* Li2BF5 (I41/amd), neutral B vacancy, 32-atom cell, from the pure elements: SevenNet-l3i5 (machine-learned potential) (remark: doubtful: the cell, or its vacuum, may be too small for this result) formation enthalpy 13.46 eV
* CaSb2F12 (C2), neutral O interstitial, 45-atom cell, from the pure elements: SevenNet-0+D3(BJ) (machine-learned potential) formation enthalpy 2.43 eV
* Ti₅In₂Sb (I4/mmm, tetragonal), neutral antimony-on-indium antisite (SbIn), 32-atom cell, from the pure elements: HSE06 hybrid DFT (remark: doubtful: it includes the strain energy of another functional's geometry) formation enthalpy -0.41 eV
* CaPt₇Bi₂P₂ (I4/mmm, tetragonal), neutral calcium-on-bismuth antisite (CaBi), 24-atom cell, from the pure elements: r2SCAN+SOC (remark: doubtful: it includes the strain energy of another functional's geometry) formation enthalpy -2.00 eV
* TiHfCN (Pmm2, orthorhombic), neutral hafnium-on-titanium antisite (HfTi) (next to 4 C and 2 N), 32-atom cell, from the pure elements: TM (remark: doubtful: it includes the strain energy of another functional's geometry) formation enthalpy -0.37 eV
* ordered W₀.₅Mo₀.₅STe, neutral sulfur-site vacancy (VS) (next to 2 Mo and 1 W) in a sheet, 36-atom cell, from the pure elements: GGA-PBEsol formation enthalpy 3.41 eV
* IrPdGe2 (Pmn21), neutral Ge-on-Pd antisite, 32-atom cell, from the pure elements: r2SCAN+SOC (remark: doubtful: it includes the strain energy of another functional's geometry) formation enthalpy 2.69 eV
* Pd12Sn3Bi (P4/mmm), neutral Sn-on-Pd antisite (site 4 of 5), 32-atom cell, from the pure elements: r2SCAN meta-GGA formation enthalpy 1.28 eV
* ordered SnS₀.₇₅SeTe₀.₂₅ (Pm, monoclinic), neutral tin-site vacancy (VSn) (next to 4 S and 2 Se), 24-atom cell, from the pure elements: rVV10 formation enthalpy 3.00 eV
* YbCu₄Cd (F-43m, cubic), neutral copper-on-cadmium antisite (CuCd), 24-atom cell, from the pure elements: rMS-RPBEl (remark: doubtful: it includes the strain energy of another functional's geometry) formation enthalpy 0.59 eV
* V3Ir4Al8 (Pm-3m), neutral Al interstitial, 30-atom cell, from the pure elements: MS-PBEl (remark: doubtful: it includes the strain energy of another functional's geometry) formation enthalpy 0.05 eV
* BaZn2GeSi (I4mm), neutral Ge vacancy, 25-atom cell, from the pure elements: r2SCAN meta-GGA formation enthalpy 1.77 eV
* KMgAuSe₂ (P2/c, monoclinic), neutral interstitial magnesium (Mgᵢ), 30-atom cell, from the pure elements: vdW-DF2 (remark: doubtful: it includes the strain energy of another functional's geometry) formation enthalpy 0.27 eV
* Cu2HgSiSe4 (I-42m), neutral Si-on-Cu antisite, 32-atom cell, from the pure elements: PET-OMAD-S (machine-learned potential) formation enthalpy 1.75 eV
* Ir₃Cu (C2/m, monoclinic), neutral copper-site vacancy (VCu), 36-atom cell, Ir-rich: BEEF-vdW (remark: doubtful: it includes the strain energy of another functional's geometry) formation enthalpy 1.44 eV
* Li₂CaHfF₈ (I-4, tetragonal), neutral fluorine-site vacancy (VF) (next to 1 Li), 24-atom cell, from the pure elements: SevenNet-0 (machine-learned potential) formation enthalpy 6.19 eV
* WAl₃ (Pmm2, orthorhombic), neutral tungsten-on-aluminum antisite (WAl) (site 1 of 3), 32-atom cell, Al-rich: GGA-PBEsol formation enthalpy 1.39 eV
* ordered W₀.₆Mo₀.₄Ge₀.₂Si₁.₈ (Fmm2, orthorhombic), neutral tungsten-site vacancy (VW) (next to 10 Si), 45-atom cell, from the pure elements: r2SCAN meta-GGA formation enthalpy 3.51 eV
* Hf₃Co₃Ga (Cmcm, orthorhombic), neutral cobalt-site vacancy (VCo) (9-fold site), 42-atom cell, from the pure elements: GGA-PBEsol formation enthalpy 2.18 eV
* Mo₁₀Si₅P (C2, monoclinic), neutral silicon-on-molybdenum antisite (SiMo) (6-fold site), 32-atom cell, from the pure elements: HSE06 hybrid DFT (remark: doubtful: it includes the strain energy of another functional's geometry) formation enthalpy 0.75 eV
* Sc₃Si₅ (P1, triclinic), neutral scandium-site vacancy (VSc) (10-fold site), 32-atom cell, Si-rich: GGA-PBEsol formation enthalpy 1.91 eV
* YCuSi (P6₃/mmc, hexagonal), neutral yttrium-site vacancy (VY), 24-atom cell, from the pure elements: GGA-PBEsol formation enthalpy 4.65 eV
* La2Rh4CuSn3 (P-4m2), neutral Rh vacancy (site 1 of 3), 30-atom cell, from the pure elements: SevenNet-l3i5 (machine-learned potential) (remark: doubtful: it relaxed to a cell whose proportions differ from the given one's by over 8%) formation enthalpy 1.18 eV
* NbCoAl₅ (P4/mmm, tetragonal), neutral niobium-on-cobalt antisite (NbCo), 28-atom cell, from the pure elements: MACE-MPA-0 (machine-learned potential) formation enthalpy 3.23 eV